First-principles data

Q: What does HSE06 give for a (010) slab of Cd₅SSe₂Te₂ (space group Cm) (6.6-Å-thick slab)?
A: The nearest-neighbor distance averaged over all atoms is 2.608 Å, the z_max − z_min of the slab's atomic positions is 5.045 Å and the smallest interatomic separation is 2.476 Å.

Q: What does PBEsol give for the (10-10) surface of U3O8 (space group P-62m) (5.9 Å film)?
A: The nearest-neighbor distance averaged over all atoms is 2.012 Å, the z_max − z_min of the slab's atomic positions is 4.737 Å and the smallest interatomic separation is 1.944 Å.

Q: What does r²SCAN give for a (112̄0) slab of SrMgPdAg (space group R3m) (11.5-Å-thick slab)?
A: The nearest-neighbor distance averaged over all atoms is 2.793 Å, the z_max − z_min of the slab's atomic positions is 9.231 Å and the smallest interatomic separation is 2.577 Å.

Q: What does PBEsol give for the (100) surface of RhCo2 (space group P4/nmm) (6.5 Å film)?
A: The nearest-neighbor distance averaged over all atoms is 2.399 Å, the z_max − z_min of the slab's atomic positions is 5.097 Å and the smallest interatomic separation is 2.329 Å.

Q: What does r²SCAN give for a (100) slab of ScAuAg (space group P4/nmm) (8.8-Å-thick slab)?
A: The nearest-neighbor distance averaged over all atoms is 2.780 Å, the z_max − z_min of the slab's atomic positions is 7.080 Å and the smallest interatomic separation is 2.727 Å.

Q: What does r²SCAN give for the (001) surface of Au6CuIn2 (space group P42/mnm) (4.0 Å film)?
A: The nearest-neighbor distance averaged over all atoms is 2.667 Å, the z_max − z_min of the slab's atomic positions is 3.350 Å and the smallest interatomic separation is 2.574 Å.

Task: estimate the r²SCAN result for a (010) slab of Pb₃SSe₂ (space group C2/c) (6.4-Å-thick slab).
Answer: nearest-neighbor distance averaged over all atoms 2.946 Å, z_max − z_min of the slab's atomic positions 4.210 Å and smallest interatomic separation 2.913 Å

Q: What does PBEsol give for the (11-20) surface of CsEuS2 (space group R-3m) (4.1 Å film)?
A: The nearest-neighbor distance averaged over all atoms is 2.843 Å, the z_max − z_min of the slab's atomic positions is 2.720 Å and the smallest interatomic separation is 2.645 Å.

Q: What does PBEsol give for a (110) slab of FeCo₂ (space group C2/m) (10.2-Å-thick slab)?
A: The nearest-neighbor distance averaged over all atoms is 2.327 Å, the z_max − z_min of the slab's atomic positions is 8.956 Å and the smallest interatomic separation is 2.230 Å.

Task: estimate the r²SCAN result for the (010) surface of Pb4SnS5 (space group C2/m) (4.1 Å film).
Answer: nearest-neighbor distance averaged over all atoms 2.678 Å, z_max − z_min of the slab's atomic positions 2.107 Å and smallest interatomic separation 2.603 Å

Task: estimate the r²SCAN result for a (112̄0) slab of Ti₄AuC₂As (space group P6̄m2) (7.7-Å-thick slab).
Answer: nearest-neighbor distance averaged over all atoms 2.215 Å, z_max − z_min of the slab's atomic positions 7.042 Å and smallest interatomic separation 2.015 Å

Task: estimate the HSE06 result for a (100) slab of La₂Se₃ (space group P2₁/m) (8.2-Å-thick slab).
Answer: nearest-neighbor distance averaged over all atoms 2.949 Å, z_max − z_min of the slab's atomic positions 6.524 Å and smallest interatomic separation 2.837 Å

Task: estimate the r²SCAN result for the (010) surface of Ni3CuSn3 (space group Cm) (10.1 Å film).
Answer: nearest-neighbor distance averaged over all atoms 2.473 Å, z_max − z_min of the slab's atomic positions 8.425 Å and smallest interatomic separation 2.370 Å

Q: What does PBEsol give for a (110) slab of ScCoPtGa (space group F4̄3m) (8.7-Å-thick slab)?
A: The nearest-neighbor distance averaged over all atoms is 2.557 Å, the z_max − z_min of the slab's atomic positions is 6.787 Å and the smallest interatomic separation is 2.444 Å.

Task: estimate the HSE06 result for a (010) slab of monoclinic wolframite-type CuWO₄ (16.6-Å-thick slab) (remark: not the ground state).
Answer: nearest-neighbor distance averaged over all atoms 1.843 Å, z_max − z_min of the slab's atomic positions 15.69 Å and smallest interatomic separation 1.730 Å

Q: What does r²SCAN give for a (100) slab of TiIrAl₂ (space group I4̄m2) (5.8-Å-thick slab)?
A: The nearest-neighbor distance averaged over all atoms is 2.622 Å, the z_max − z_min of the slab's atomic positions is 4.111 Å and the smallest interatomic separation is 2.532 Å.

Task: estimate the r²SCAN result for a (001) slab of Mg₆Pd₅Sn (space group Immm) (13.3-Å-thick slab).
Answer: nearest-neighbor distance averaged over all atoms 2.717 Å, z_max − z_min of the slab's atomic positions 11.62 Å and smallest interatomic separation 2.628 Å

Task: estimate the r²SCAN result for a (112̄0) slab of MgBeSe₂ (space group P3m1) (9.7-Å-thick slab).
Answer: nearest-neighbor distance averaged over all atoms 2.287 Å, z_max − z_min of the slab's atomic positions 8.479 Å and smallest interatomic separation 2.151 Å

Task: estimate the r²SCAN result for the (11-20) surface of Sr2PtAl (space group R3m) (6.5 Å film).
Answer: nearest-neighbor distance averaged over all atoms 2.794 Å, z_max − z_min of the slab's atomic positions 4.473 Å and smallest interatomic separation 2.373 Å

Q: What does r²SCAN give for a (100) slab of ZrIrSi (space group Pnma) (9.8-Å-thick slab)?
A: The nearest-neighbor distance averaged over all atoms is 2.505 Å, the z_max − z_min of the slab's atomic positions is 9.385 Å and the smallest interatomic separation is 2.307 Å.

Q: What does r²SCAN give for a (010) slab of Zr₅NbC₆ (space group C2/m) (4.9-Å-thick slab)?
A: The nearest-neighbor distance averaged over all atoms is 2.245 Å, the z_max − z_min of the slab's atomic positions is 3.089 Å and the smallest interatomic separation is 2.218 Å.

Q: What does HSE06 give for the (101) surface of SrGaAlSe4 (space group P4/nbm) (4.8 Å film)?
A: The nearest-neighbor distance averaged over all atoms is 2.486 Å, the z_max − z_min of the slab's atomic positions is 3.242 Å and the smallest interatomic separation is 2.358 Å.

Q: What does r²SCAN give for a (010) slab of Hf₃WC₄ (space group C2/m) (6.4-Å-thick slab)?
A: The nearest-neighbor distance averaged over all atoms is 2.104 Å, the z_max − z_min of the slab's atomic positions is 4.766 Å and the smallest interatomic separation is 2.019 Å.

Q: What does r²SCAN give for a (001) slab of SrNi₄P₂ (space group P4₂/mnm) (5.2-Å-thick slab)?
A: The nearest-neighbor distance averaged over all atoms is 2.306 Å, the z_max − z_min of the slab's atomic positions is 4.618 Å and the smallest interatomic separation is 2.175 Å.

Task: estimate the HSE06 result for a (010) slab of HgZn₄SeTe₄ (space group Cm) (8.6-Å-thick slab).
Answer: nearest-neighbor distance averaged over all atoms 2.562 Å, z_max − z_min of the slab's atomic positions 7.151 Å and smallest interatomic separation 2.409 Å

Q: What does r²SCAN give for a (110) slab of ZrPtPdIn (space group F4̄3m) (6.9-Å-thick slab)?
A: The nearest-neighbor distance averaged over all atoms is 2.756 Å, the z_max − z_min of the slab's atomic positions is 4.901 Å and the smallest interatomic separation is 2.704 Å.

Task: estimate the PBEsol result for a (10-10) film of Ta2NbP3 (about 10 Å thick ({11-20} on the underlying hexagonal axes), with W for the outermost Ta).
Answer: nearest-neighbor distance averaged over all atoms 2.457 Å, geometric thickness (center to center of the outermost atoms) 8.347 Å and nearest-neighbor distance between a substituted site and the rest of the film 2.386 Å

Q: What does PBEsol give for the (100) surface of IrRh2Co4 (space group C2/m) (8.5 Å film)?
A: The nearest-neighbor distance averaged over all atoms is 2.465 Å, the z_max − z_min of the slab's atomic positions is 7.650 Å and the smallest interatomic separation is 2.382 Å.

Task: estimate the r²SCAN result for the (110) surface of Al2GeSe (space group I-42d) (8.1 Å film).
Answer: nearest-neighbor distance averaged over all atoms 2.440 Å, z_max − z_min of the slab's atomic positions 6.928 Å and smallest interatomic separation 2.408 Å

Task: estimate the r²SCAN result for a (112̄0) slab of La₂RhAs₂ (space group P6₃/mmc) (6.4-Å-thick slab).
Answer: nearest-neighbor distance averaged over all atoms 2.752 Å, z_max − z_min of the slab's atomic positions 4.352 Å and smallest interatomic separation 2.337 Å

Task: estimate the r²SCAN result for a (100) slab of Pd₃S (space group Cmcm) (7.3-Å-thick slab).
Answer: nearest-neighbor distance averaged over all atoms 2.272 Å, z_max − z_min of the slab's atomic positions 6.229 Å and smallest interatomic separation 2.237 Å

Q: What does PBEsol give for a film, in (112̄0) orientation, of CuO₂Br (ca. 9 Å thick, in the ordered crystal's own setting, outermost Cu sites occupied by Co)?
A: The nearest-neighbor distance averaged over all atoms is 1.915 Å, the geometric thickness (center to center of the outermost atoms) is 8.370 Å and the nearest-neighbor distance between a substituted site and the rest of the film is 1.757 Å.